Compound, Space group, Functional, Result
CoOsBe, No. 74, DFT (r2SCAN), ρ_calc 13.89 g/cm3; atomization energy per atom 5.64 eV atom⁻¹; electronic DOS g(EF) 0.62 per eV per atom
KOs2O6, No. 225, DFT (PBE), ρ_calc 7.57 g/cm3; atomization energy per atom 5.18 eV atom⁻¹; electronic DOS g(EF) 0.47 per eV per atom
Ti2Sb, I4/mmm, DFT (r2SCAN), ρ_calc 6.37 g/cm3; ΔE vs. competing phases -23 meV/atom; atomization energy per atom 4.52 eV atom⁻¹; electronic DOS g(EF) 0.70 per eV per atom
TlAuS2, C2/c, r²SCAN+rVV10, ρ_calc 7.69 g/cm3; ΔE vs. competing phases 90 meV/atom; atomization energy per atom 3.23 eV atom⁻¹
CsTl4Br5, No. 123, r²SCAN+rVV10, ρ_calc 6.96 g/cm3; ΔE vs. competing phases 9 meV/atom; atomization energy per atom 2.93 eV atom⁻¹
PaZrAs2, P4/nmm, DFT (r2SCAN), ρ_calc 8.76 g/cm3; ΔE vs. competing phases 56 meV/atom; atomization energy per atom 5.66 eV atom⁻¹; electronic DOS g(EF) 1.01 per eV per atom
TiPtAl, No. 189, DFT (r2SCAN), ρ_calc 9.32 g/cm3; ΔE vs. competing phases 34 meV/atom; atomization energy per atom 5.61 eV atom⁻¹; electronic DOS g(EF) 0.66 per eV per atom
ReMn6Ir6, No. 123, DFT (r2SCAN), ρ_calc 15.41 g/cm3; ΔE vs. competing phases 34 meV/atom; atomization energy per atom 5.77 eV atom⁻¹; electronic DOS g(EF) 0.49 per eV per atom